Computed values

We ran r²SCAN+rVV10 on Rb₃Mg₂ICl₆ (#139) and found that its formation enthalpy is -2.2 eV per atom.
When LiMg₂Al₉Sb₈Te₄ (#23) is calculated with HSE06, the calculated minimum direct band gap is 1.85 eV and the calculated band gap including spin-orbit coupling is 1.65 eV.
We ran r²SCAN+rVV10 on Cu3Te4 (P-42m) and found that its formation enthalpy is 0.0 eV per atom.
When RhTi₃Se₆ (#162) is calculated with r²SCAN, the elastic shear modulus is 47 GPa and the elastic modulus is 118 GPa.
We ran r²SCAN on KAl₁₁O₁₆F₂ (0001) (#166) and found that its ionization potential (IP) is 6.9 eV.
We ran HSE06 on Ag₂ZnTiS₄ (#82) and found that its mean atomic volume is 22 Å3/atom.
We ran r²SCAN on Mg₄W₁₃Ru₁₂ (#217) (no spin) and found that its mass per unit volume is 13.75 g/cm3, its cohesion energy is 6.28 eV per atom and its DOS at the Fermi level is 0.84 per eV per atom.
When K₃TlTaO₃F₃ (#107) is calculated with r²SCAN+rVV10, the bulk elastic modulus is 62 GPa.
When Ti₃NbTc₄ (101) (#139) is calculated with r²SCAN, the E_surf is 3.0 J m⁻².
When Fe₆Co₆Si₅Te₃ (#174) is calculated with r²SCAN, the calculated band gap is 0.0 eV.
We ran r²SCAN on La₂PbBi (#63) and found that its elastic shear modulus is 26 GPa and its elastic modulus is 67 GPa.
When Cs2CaCl4 (Pnma) is calculated with HSE06, the calculated minimum direct band gap is 6.07 eV.